BaCuCoF6 in C2 was studied in PBEsol+DMFT, where its largest screened d-shell local moment in the paramagnetic phase equals 2.907 Bohr magnetons and its maximum instantaneous local moment of a d shell equals 2.923 Bohr magnetons.